Computed values

- amorphous In-Ga-Zn oxide (In:Ga:Zn = 10:1:1), In atom (bonded to 5 O and 1 H; to 5 O without the defect; 2.02 Å from the defect) at two interstitial H from a split H2 (charge 0; as one H on metal and a hydroxyl; the metals nearest to either H are In at 1.9 Å, In at 2.0 Å, In at 2.5 Å, In at 2.6 Å and In at 2.7 Å): LAK on r2SCAN geometries (remark: such values missed their lab check, which had only other elements; a learned potential made the glass; the sign means little, as η is near 1) C_Q(¹¹⁵In) 209 MHz
- amorphous InGaZnO_x (In/Ga/Zn molar ratio 3/2/1), In atom (bonded to 6 O at 2.08 to 2.46 Å), pristine structure from quench run 4: HSE06 on r2SCAN geometries (remark: such values missed their lab check, which had only other elements; a learned potential made the glass) C_Q(¹¹⁵In) -309 MHz
- amorphous InGaZnO_x (In/Ga/Zn molar ratio 1/2/1), In atom (bonded to 4 O and 1 H; to 5 O without the defect; 2.26 Å from the defect) at an O vacancy holding one H (charge +1; as H on metal; the missing O was bonded to 2 In and 1 Ga; nearest metals Ga at 1.9 Å, In at 2.3 Å, In at 2.3 Å, Zn at 3.0 Å and In at 3.7 Å): HSE06 on r2SCAN geometries (remark: such values missed their lab check, which had only other elements; a learned potential made the glass) C_Q(¹¹⁵In) -296 MHz
- amorphous In-Ga oxide (In:Ga = 1:5), In atom (bonded to 5 O at 2.08 to 2.34 Å), defect-free, quenched sample 6: HSE06 on r2SCAN geometries (remark: such values missed their lab check, which had only other elements; a learned potential made the glass) C_Q(¹¹⁵In) -203 MHz
- amorphous InGaZnO_x (In/Ga/Zn molar ratio 2/1/3), In atom (with a share of the trapped electrons; neighbours O at 2.09, 2.12, 2.27 and 2.54 Å; nearest metal Zn at 2.54 Å; 5.04 Å from the defect) at interstitial H (charge -1; as a hydroxyl; nearest metals Zn at 2.3 Å, Zn at 2.4 Å, Zn at 2.5 Å, Zn at 2.6 Å and In at 2.8 Å): r2SCAN (remark: such values missed their lab check, which had only other elements; a learned potential made the glass; metals trap two of the electrons, and in HSE06 such forms are almost never as stable as charge +1; includes a lasting rearrangement of the glass) C_Q(¹¹⁵In) -470 MHz, asymmetry η<sub>Q</sub> of the quadrupole coupling tensor 0.25
- In-Ga-O in the amorphous phase (In:Ga at. ratio 2:1), In atom (bonded to 6 O; 3.96 Å from the defect) at an O vacancy (charge +2; the missing O was bonded to 1 In and 2 Ga; nearest metals Ga at 2.1 Å, In at 2.2 Å, Ga at 2.6 Å, Ga at 2.8 Å and In at 3.6 Å): LAK on r2SCAN geometries (remark: such values missed their lab check, which had only other elements; a learned potential made the glass; includes a lasting rearrangement of the glass) C_Q(¹¹⁵In) -177 MHz
- amorphous InGaZnO_x (In/Ga/Zn molar ratio 3/1/1), In atom (with a share of the trapped electrons; neighbours O at 2.08, 2.11 and 2.14 Å; nearest metal In at 2.76 Å; 1.56 Å from the defect) at an O vacancy with one H 3.6 Å away (charge -1; as H on metal; the missing O was bonded to 2 In and 1 Zn; the metals nearest to the vacant site are In at 1.6 Å, In at 2.1 Å, In at 2.2 Å, Zn at 2.6 Å and Zn at 3.1 Å): r2SCAN (remark: such values missed their lab check, which had only other elements; a learned potential made the glass; it may ionize in a larger cell; metals trap two of the electrons, and in HSE06 such forms are almost never as stable as charge +1) C_Q(¹¹⁵In) 284 MHz, asymmetry η<sub>Q</sub> of the quadrupole coupling tensor 0.70
- In-Zn-O in the amorphous phase (In:Zn at. ratio 2:1), In atom (bonded to 5 O; 3.33 Å from the defect) at an O vacancy (charge +2; the missing O was bonded to 3 In; nearest metals In at 2.0 Å, In at 2.3 Å, Zn at 3.3 Å, In at 3.3 Å and In at 3.6 Å): r2SCAN (remark: such values missed their lab check, which had only other elements; a learned potential made the glass; the structure isn't a minimum in HSE06; includes a lasting rearrangement of the glass) C_Q(¹¹⁵In) -204 MHz, asymmetry η<sub>Q</sub> of the quadrupole coupling tensor 0.17
- amorphous In-Ga oxide (In:Ga = 3:1), In atom (bonded to 4 O; 3.55 Å from the defect) at an O vacancy holding two H (charge 0; as two H on metals; the missing O was bonded to 3 In and 1 Ga; nearest metals Ga at 2.1 Å, In at 2.2 Å, In at 2.2 Å, In at 2.3 Å and In at 3.6 Å): HSE06 on r2SCAN geometries (remark: such values missed their lab check, which had only other elements; a learned potential made the glass) C_Q(¹¹⁵In) 227 MHz
- amorphous In-Ga oxide (In:Ga = 1:2), In atom (bonded to 5 O and 1 H; to 6 O without the defect; 2.36 Å from the defect) at an O vacancy holding one H (charge -1; as H on metal; the missing O was bonded to 2 In and 1 Ga; nearest metals Ga at 1.6 Å, In at 2.4 Å, In at 2.5 Å, Ga at 3.2 Å and Ga at 3.4 Å): HSE06 on r2SCAN geometries (remark: such values missed their lab check, which had only other elements; a learned potential made the glass; metals trap two of the electrons, and in HSE06 such forms are almost never as stable as charge +1; includes a lasting rearrangement of the glass) C_Q(¹¹⁵In) 405 MHz
- In-Zn-O in the amorphous phase (In:Zn at. ratio 5:1), In atom (bonded to 5 O; 3.09 Å from the defect) at interstitial H (charge +1; as a hydroxyl; nearest metals Zn at 2.5 Å, Zn at 2.5 Å, In at 2.7 Å, In at 2.7 Å and In at 2.8 Å): LAK on r2SCAN geometries (remark: such values missed their lab check, which had only other elements; a learned potential made the glass) C_Q(¹¹⁵In) -243 MHz
- In-Ga-O in the amorphous phase (In:Ga at. ratio 1:1), In atom (bonded to 6 O; to 5 O without the defect; 3.83 Å from the defect) at an O vacancy (charge +2; the missing O was bonded to 3 In; nearest metals In at 2.7 Å, In at 2.7 Å, Ga at 2.8 Å, In at 2.9 Å and In at 3.2 Å): HSE06 on r2SCAN geometries (remark: such values missed their lab check, which had only other elements; a learned potential made the glass) C_Q(¹¹⁵In) 211 MHz